Calculated properties

Q: What does hybrid DFT (HSE06) give for substitutional nitrogen neighboring substitutional tin (NGe–SnGe) in diamond-cubic germanium (Fd-3m, cubic) (most stable configuration of each charge state) (remark: it may have changed its form)?
A: The change in formation energy at -2% biaxial strain in the (001) plane in the most favourable orientation (charge -1, Fermi level at the valence band top) is -455 meV.